Calculated properties

Crystal & Space group & Case & Method & Remark & Formation energy with Fermi level in mid gap [eV] \\
\hline
2H-WS2 & - & O_S, at the defect's most favorable μ limit & r2SCAN+rVV10 with HSE06 band edges & - & 0.46 \\
ordered In0.75Ga0.25N & #8 & V_Ga, Δμ from equilibrium with the host's decomposition products & r2SCAN with HSE06 band edges & - & 3.86 \\
Bi2O3 & #14 & Bi_i, at the defect's most favorable μ limit & r2SCAN with HSE06 band edges & further charges may be stable & 2.60 \\
PdSe2O5 & #15 & Cu_i, Δμ from equilibrium with the host's decomposition products & r2SCAN+rVV10 with HSE06 band edges & further charges may be stable & 2.01 \\